{"compound": "Ni2CuSn", "space_group": "No. 156", "method": "DFT-LDA", "average DOS within approximately ±0.4 eV of the Fermi level [states/eV per atom]": 0.583}